First-principles data

| compound | system | theory | remark | ML thickness (top atom of uncoated substrate to top atom of film, leaving out H) [angstrom] |
|---|---|---|---|---|
| bare m-HfO$_{2}$(-111) surface | ordered monolayer of the sulfonic acid C12H26O3S (R-SO3H → RSO3* + H*, R = dodecyl, H* on a surface anion), 2.29 molecules per nm², 1 per cell | rev-vdW-DF2 | this kind of calculation missed its lab check | 8.0 |
| adsorbate-free α-Al$_{2}$O$_{3}$(0001) | ordered monolayer of the carboxylic acid C13H10O2 (R-COOH → RCOO* + H*, R = biphenyl-4-yl, H* on a surface anion), 2.56 molecules per nm², 1 per cell | rev-vdW-DF2 | this kind of calculation missed its lab check | 8.4 |
| bare Cu(111) surface | ordered monolayer of the carboxylic acid C19H38O2 (R-COOH → RCOO* + ½ H2, R = octadecyl), 4.55 molecules per nm², 1 per cell | rev-vdW-DF2 | this kind of calculation missed its lab check | 20.5 |
| bare Cu2O(111) | ordered monolayer of the phosphonic acid C11H23O3P (R-PO(OH)2 → RPO3H* + H*, R = undec-10-enyl, H* on a surface anion), 3.23 molecules per nm², 1 per cell | rev-vdW-DF2 | this kind of calculation missed its lab check; a non-stoichiometric surface may be more stable; includes a rearrangement of the surface | 11.5 |